DFT results

compound; space group; theory; spectral reflectance R(λ) at 450 nm [%]; spectral reflectance R(λ) at 550 nm [%]; spectral reflectance R(λ) at 633 nm [%]; spectral reflectance R(λ) at 650 nm [%]
AsP; P2/m; r²SCAN+rVV10; 44; 40; 42; 42
Ba-Pt-Zn compound BaPt2Zn2; I4/mmm; r²SCAN; 47; 46; 48; 49
yttrium rhodium germanide YRhGe; Cmcm; r²SCAN; 51; 57; 56; 55
lanthanum yttrium silicide LaY2Si6; P6/mmm; r²SCAN; 62; 67; 69; 70
Hf-Mn-Al compound HfMn4Al; F-43m; r²SCAN; 53; 61; 65; 65
Ba-Ni-Al compound BaNi2Al5; Immm; r²SCAN; 46; 50; 48; 50
chromium manganese arsenide CrMnAs; F-43m; r²SCAN; 40; 39; 35; 34
Pt-Cu-Zn compound Pt3Cu3Zn2; Pmmm; r²SCAN; 58; 59; 62; 63
Y-Cu-Zn compound YCuZn4; Pmma; r²SCAN; 58; 56; 59; 58
CaHf2Pd9; P4/mmm; r²SCAN; 62; 59; 55; 55
magnesium scandium niobium nitride MgScNb2N4; P2/m; r²SCAN; 28; 29; 62; 63
Rh2ZnIn2; Immm; r²SCAN; 44; 54; 57; 57
thorium iridium silicide ThIr2Si2; P4/nmm; r²SCAN; 45; 44; 45; 47
LaRhSn5; P4/mmm; r²SCAN; 60; 63; 63; 62
yttrium indium oxide Y5In2O2; Imma; r²SCAN; 42; 45; 49; 49
yttrium indium telluride Y4InTe2; Cmcm; r²SCAN+rVV10; 33; 41; 42; 44